Calculated properties

Pd<sub>2</sub>AuCuSn<sub>4</sub> (space group P-3m1) was studied in r²SCAN, where its bulk modulus equals 104 GPa.

Within SevenNet-0 (machine-learned potential), CsCN5O2 (space group Cc) is found to have a bulk modulus of 11 GPa.

FeNbF<sub>6</sub> (space group Fm-3m) was studied in PET-OMat-S (machine-learned potential), where its bulk modulus equals 72 GPa.

Within GGA-PBEsol, WMn<sub>4</sub>Al (space group F-43m) is found to have a bulk modulus of 238 GPa.

Zr4HfMoN6 (space group C2/m) was studied in PET-OMat-S (machine-learned potential), where its bulk modulus equals 152 GPa.

Within optB88-vdW, Sn (space group P6<sub>3</sub>/mmc) is found to have a bulk modulus of 33 GPa. Experimentally, Sn (I41/amd) has a bulk modulus of 52.9 GPa.

Ag2InBiI6 (silver indium bismuth iodide) (space group R3) was studied in r²SCAN, where its bulk modulus equals 12 GPa.

Within r²SCAN, C15 HfCo2 (space group Fd-3m) is found to have a bulk modulus of 184 GPa. In experiments on HfCo2 (Fd-3m), the bulk modulus is 167 GPa.